DFT results

Compound; Case; Functional; Remark; Result
adsorbate-free monoclinic ZrO2(001) surface; ordered monolayer of the amine C12H27N (R-NH2 → RNH2*, R = dodecyl), grafting density 3.73 molecules/nm², 1 per simulation cell; BEEF-vdW on rev-vdW-DF2 geometries; "this kind of calculation missed its lab check; such changes were mostly too negative; the surface may rebuild to a lower form"; ΔWF upon coating (vacuum-level offset, band bending not included) -2.31 eV
Rh(111) (clean surface); ordered monolayer of the thiol C12H23F3S (R-SH → RS* + ½ H2, R = 12,12,12-trifluorododecyl), grafting density 3.22 molecules/nm², 1 per simulation cell; rev-vdW-DF2; "this kind of calculation missed its lab check; such changes were mostly too negative"; coating-induced work function change -0.27 eV
unpassivated tetragonal W2N(001) slab with the β-Mo2N structure; ordered monolayer of the phosphonic acid C4H11O3P (R-PO(OH)2 → RPO3H* + ½ H2, R = butyl), grafting density 3.64 molecules/nm², 2 per simulation cell; r²SCAN+rVV10 on rev-vdW-DF2 geometries; "this kind of calculation missed its lab check; such changes were mostly too negative"; coating-induced work function change -1.96 eV
pristine α-Al2O3(1-102); ordered monolayer of the alcohol C10H5F17O (R-OH → RO* + H*, R = 1H,1H,2H,2H-perfluorodecyl, H* on a surface anion), grafting density 2.74 molecules/nm², 2 per simulation cell; BEEF-vdW on rev-vdW-DF2 geometries; "this kind of calculation missed its lab check; such changes were mostly too negative"; ΔWF upon coating (vacuum-level offset, band bending not included) 0.36 eV